Simulation summary

| crystal | symmetry | case | theory | mean nearest-neighbour distance [Å] | shortest Ta–X distance (X in the first shell) [Å] | longest Ta bond length in the first coordination shell [Å] |
|---|---|---|---|---|---|---|
| Si₆TaTiV | P2 | under uniaxial strain of +3% in the [010] direction, other dimensions fixed | r2SCAN | 2.569 | 2.638 | 2.724 |